{"formula": "Li3GaSiO5", "sg": "No. 33", "xc": "r²SCAN", "per-atom electron population of the occupied O(2p) states": 5.2, "mean energy of the filled oxygen 2p states measured from the valence band edge [eV]": -2.13}
{"formula": "Ti3AgN", "sg": "No. 221", "xc": "r²SCAN", "volume per atom [Å³ per atom]": 14.1}